Computed values

With r²SCAN+rVV10//rev-vdW-DF2, we obtain for c-[CCCCHCHCH]* → CCHCHCHCC* on Rh(211) (remark: the same calculation in rev-vdW-DF2 missed its lab check; the barrier may be too low, as DFT didn't follow the whole path; the slab's lower magnetic state isn't used) a reaction barrier measured from the adsorbed reactant of 0.48 eV.
With r²SCAN+rVV10, we obtain for a gain peak (mostly the N-H stretch of hydrogen-bonded NH bonded to Al and Hf) in the infrared difference spectrum (after less before, reacting groups only, field normal to the surface, 20 cm-1 line width) of the step N-H* + HfCl4 → N-HfCl3* + HCl on (NH2 + H)/AlN(10-10) at full coverage (one NH2 atop each surface Al, one H atop each surface N) (0.9 nm² supercell) (remark: noisy force constants; the product may have lower forms) a band position (harmonic approximation) of 3203 cm-1.
Calculations on a near-interface Ge dangling bond backed by three Ge, Al2O3 on Ge(001) (0.6 Å into the Ge from interface 2, the lower (001) face of Ge against Al2O3, total charge +1, reaction: Ge-H + H in a bond of the channel → bare Ge + H2) with HISS (remark: one path at one site in one model; an end point may not be fully relaxed; more than one step, with one saddle converged; not checked against measurements) yield a relative energy of the transition state (zero: isolated neutral dangling bond + gaseous H2 + hole at the top of the Ge valence band) of 1.11 eV.
Calculations on a Zn atom (neighbours O at 1.97, 1.98, 1.99 and 2.09 Å; nearest metal Zn at 2.89 Å; 4.09 Å from the defect) at interstitial H (charge 0; as H on metal; nearest metals Zn at 1.7 Å, Ga at 3.0 Å, Zn at 3.4 Å, In at 3.4 Å and In at 3.5 Å) in amorphous In-Ga-Zn oxide (In:Ga:Zn = 2:1:2) with HSE06 on r²SCAN geometries (remark: a learned potential made the glass; the structure isn't a minimum in HSE06; the isotropic part lacks core polarization; this form is never the stable one in HSE06) yield an isotropic value of the ⁶⁷Zn hyperfine A tensor of -2.1 MHz, a principal ⁶⁷Zn hyperfine coupling constant of smallest magnitude of -1.4 MHz, a ⁶⁷Zn HFC tensor principal value of intermediate magnitude of -2.3 MHz and a largest-magnitude ⁶⁷Zn A-tensor principal component of -2.7 MHz.
Calculations on As in place of one Si atom in the top plane of the Si/Ti-terminated C54-TiSi2(131) surface (lattice parameters a < b < c) with rev-vdW-DF2 (remark: this method missed its lab check on pure metals) yield a formation energy of substitutional As at the Si site relative to AsH3(g) − 3/2 H2(g) and Si(s) of -1.61 eV and an impurity segregation energy, E(this site) − E(same site type 4.6 Å deep) of -0.74 eV.
With transition-state theory with Eckart tunneling on ωB97M-V//ωB97X-D3(BJ), we obtain for vapor-phase SiH2 insertion into a bond of SiH(CH3)3 producing CH3Si(CH3)2SiH3 (remark: this method missed its lab check on rates; in ωB97M-V at 300 °C it's limited by collisions, so only an upper bound; a lower saddle may exist; overstated, as the saddle lies below the reactants; may be far slower at low pressure) a common logarithm of the limiting high-pressure reaction probability per collision at 100 °C of 0.0, a common logarithm of the limiting high-pressure reaction probability per collision at 200 °C of 0.0, a common logarithm of the limiting high-pressure reaction probability per collision at 300 °C of -0.1 and a common logarithm of the limiting high-pressure reaction probability per collision at 400 °C of -0.3.
With rev-vdW-DF2, we obtain for *CHC(O)CF2O → *CHC(CF2)O + *O over Cu(111) (remark: not checked against measurements) a reaction energy at infinite separation of the adsorbed species of 1.33 eV.
With r²SCAN+rVV10, we obtain for GaEt3 adsorbed on amorphous Si3N4 with 4.3 NH2 and 4.3 NH per nm² (adsorbed without dissociation, 0.86/nm²) (remark: not checked against measurements; one small patch, and a learned potential made the glass; the surface is metastable, as it has a lower form) an adsorption energy (negative if bound) of -1.36 eV.
With r²SCAN+rVV10, we obtain for CF4 adsorbate on a fluorinated m-ZrO2(-111) slab, 18.0 F atoms/nm² (adsorbed without dissociation, 0.75/nm²) (remark: the surface is metastable, as it has a lower form) a Bader net charge on the adsorbed molecule or its fragments of 0.00 e and an adsorbate-induced shift of the vacuum level of -0.15 eV.
With HSE06 on r²SCAN geometries, we obtain for an O atom (bonded to 2 In, 1 Ga and 1 Zn at 1.91 to 2.20 Å) in a-InGaZnO4 obtained at a quenching rate of 3 K ps⁻¹ (melt-quench model no. 4, without defects) (remark: such values missed their lab check; a learned potential made the glass) an electric quadrupole coupling constant C_Q of the O-17 nucleus of 1.23 MHz.
With ωB97X-D3(BJ), we obtain for gaseous Ir(PMe3)⁺ (triplet, cation of: (trimethylphosphine)iridium) a Hirshfeld charge on Ir of 0.38 e, a Hirshfeld charge on the trimethylphosphine ligand of 0.62 e, a Hirshfeld atomic spin population of iridium of 1.95 and a Hirshfeld-integrated spin density ρ_s on the PMe3 group of 0.05.
With r²SCAN+rVV10, we obtain for the reaction Si-O + H2O → Si-OH + H-O of one molecule with one Si-O bond in glassy phosphosilicate network of composition Si32P4O74 with 0.125 P atoms per Si (transition state for attack on a representative 1.62 Å Si–O bond, attacked Si coordinated by 4 O, leaving O by 2 Si at 148° to that bond) (remark: the glass is a bond-switching model) a Bader effective charge of the Si being attacked of 3.26 e, a net Bader charge on the departing O of -1.54 e, an AIM charge on the oxygen atom from the reactant molecule of -1.40 e and a Bader charge of the transferred hydrogen of 0.66 e.